Simulation summary

- KAgCr₂O₇ (Pnma): DFT-r2SCAN nearest neighbours (Cr–O) 1.59 Å, nearest neighbours (Ag–O) 2.24 Å, nearest neighbours (K–O) 2.74 Å
- Sr2Ag3Ga (Pmm2): DFT-r2SCAN nearest neighbours (Ag–Ga) 2.63 Å, nearest neighbours (Ag–Ag) 2.78 Å, nearest neighbours (Sr–Ag) 3.31 Å, nearest neighbours (Sr–Ga) 3.35 Å